At the r2SCAN+rVV10 level, SrLu2PtO5 (P4/mbm) shows a calculated energy band gap of 3.1 eV.

At the PBE level, Mn4FeP3 (P6322) (ISPIN = 1) shows an E_f of -0.4 eV atom⁻¹.